Computed values

LAK on r2SCAN geometries run on amorphous InGaZnO4 (cooled at 270 K/ps), O atom (bonded to 2 In and 1 Zn; to 2 In and 2 Zn without the defect; 3.19 Å from the defect) at interstitial H (charge -1; as H on metal; nearest metals Zn at 1.6 Å, In at 1.8 Å, Zn at 3.0 Å, Ga at 3.2 Å and In at 3.3 Å) (remark: such values missed their lab check; a learned potential made the glass; usually not the lowest form at this charge; includes a lasting rearrangement of the glass) finished: ¹⁷O quadrupole coupling constant (C_Q) = 3.85 MHz